Calculated properties

- Mn2SnO5 in Cmcm: PBE+U unit cell dimension a 3.963 angstrom, unit-cell parameter b 9.899 angstrom, lattice constant c 10.53 angstrom